DFT results

Al$_{3}$Ti in I4/mmm, tetragonal, N at a vacancy trap on the Al sublattice, minimum-energy V_Al site, local environment of N: 3 Al, 2 Ti by PBEsol on rescaled r²SCAN geometries (remark: not checked against measurements) → interstitial N–vacancy binding energy without zero-point correction (positive = attractive) 0.95 eV, E$_{b}$(N–vacancy) for interstitial N (positive = bound, incl. r²SCAN ZPE) 0.95 eV
Rh in Fm-3m, N trapped at a vacancy, N next to 5 Rh by r2SCAN (remark: not checked against measurements) → interstitial N–vacancy binding energy without zero-point correction (positive = attractive) 0.90 eV, binding energy E$_{b}$ between the vacancy and the N interstitial (zero-point vibrations included, positive if binding is favourable) 0.89 eV
IrSi in Pnma, orthorhombic, N at a vacancy trap on the Si sublattice, N coordination: 4 Ir, host Ir off-site by PBEsol on rescaled r²SCAN geometries (remark: not checked against measurements) → interstitial N–vacancy binding energy without zero-point correction (positive = attractive) 1.14 eV, E$_{b}$(N–vacancy) for interstitial N (positive = bound, incl. r²SCAN ZPE) 1.15 eV
AlIr in Pm$\bar{3}$m, cubic, N at a vacancy trap on the Al sublattice, N coordinated by 3 Al and 2 Ir by r2SCAN (remark: not checked against measurements; the real crystal is probably full of vacancies, unlike this ideal one) → interstitial N–vacancy binding energy without zero-point correction (positive = attractive) 0.18 eV, binding energy E$_{b}$ between the vacancy and the N interstitial (zero-point vibrations included, positive if binding is favourable) 0.16 eV
Ru in P63/mmc, N trapped at a vacancy, N next to 3 Ru by PBEsol on rescaled r²SCAN geometries (remark: not checked against measurements) → interstitial N–vacancy binding energy without zero-point correction (positive = attractive) 1.27 eV, E$_{b}$(N–vacancy) for interstitial N (positive = bound, incl. r²SCAN ZPE) 1.28 eV
Al$_{2}$Au in Fm$\bar{3}$m, cubic, N at a vacancy trap on the Au sublattice, N in 4-fold Al coordination by PBEsol on rescaled r²SCAN geometries (remark: not checked against measurements) → interstitial N–vacancy binding energy without zero-point correction (positive = attractive) 2.21 eV, E$_{b}$(N–vacancy) for interstitial N (positive = bound, incl. r²SCAN ZPE) 2.21 eV
Ti in P6$_{3}$/mmc, hexagonal, bound vacancy–nitrogen pair, N in 6-fold Ti coordination by r²SCAN+rVV10 on rescaled r²SCAN geometries (remark: not checked against measurements; a site further from the vacancy may bind it more) → interstitial N–vacancy binding energy without zero-point correction (positive = attractive) -0.13 eV, E$_{b}$(N–vacancy) for interstitial N (positive = bound, incl. r²SCAN ZPE) -0.13 eV